Calculated properties

Crystal & Space group & Case & Theory & Remark & Result \\
\hline
niobium selenide Nb$_{5}$Se$_{4}$ & I4/m, tetragonal & (110) plane strained biaxially by +3% & DFT (PBEsol) & - & volume per atom 19.1 Å3/atom \\
ordered PbSe$_{0.8}$Te$_{0.2}$ & P$\bar{3}$m1, trigonal & - & MVS & - & directionally averaged hole effective mass (harmonic mean) 0.604 mₑ \\
Fe5Hg & Cmmm & - & LDA (VWN) & - & density of electronic states g(E) within roughly 0.2 eV on either side of the Fermi level 0.836 states/eV per atom; DOS spin polarization near E$_{F}$ -29.62 %; largest atomic spin magnetic moment 2.451 Bohr magnetons \\
Ca$_{4}$Ni$_{4}$Pb intermetallic & C2/m, monoclinic & - & HSE06 hybrid DFT & - & volume per atom 21.8 Å3/atom \\
CsB$_{3}$S$_{5}$ & P1, triclinic & -3% uniaxial strain parallel to [100] & optB88-vdW & doubtful & directionally averaged hole effective mass (harmonic mean) 2.192 mₑ \\
Nb$_{7}$Ir intermetallic & R$\bar{3}$m, rhombohedral & - & DFT (PBEsol) & - & volume per atom 16.9 Å3/atom \\
Mg2SiSe4 & Fd-3m & - & optPBE-vdW & - & arithmetic mean of the Voigt and Reuss shear moduli 29.54 GPa; Hill Young's modulus E$_{H}$ 75.92 GPa; C$_{11}$ 87.51 GPa; C$_{12}$ 44.54 GPa; C$_{44}$ 36.56 GPa; VRH Poisson's ratio 0.285 \\
zirconium titanium molybdenum nitride ZrTi$_{2}$MoN$_{4}$ & R3m, rhombohedral & - & PET-MAD-S 1.6 (machine-learned potential) & - & bulk modulus K 245 GPa \\
VNi$_{2}$Zn$_{3}$ intermetallic & P4/mmm, tetragonal & - & HISS & - & calculated band gap E$_{g}$ 0.00 eV \\
strontium tin oxide Sr$_{4}$Sn$_{3}$O$_{10}$ & I4/mmm, tetragonal & (100) plane strained biaxially by +1.6% & DFT (PBEsol) & - & calculated minimum direct band gap 2.052 eV \\
MgScTa intermetallic & I4mm, tetragonal & - & DFT (PBEsol) & - & ΔE$_{f}$ 0.12 eV/atom \\
Gd$_{3}$Cu$_{8}$Ga$_{4}$ intermetallic & P6$_{3}$mc, hexagonal & - & PBE+U & - & ΔE$_{f}$ -0.33 eV/atom \\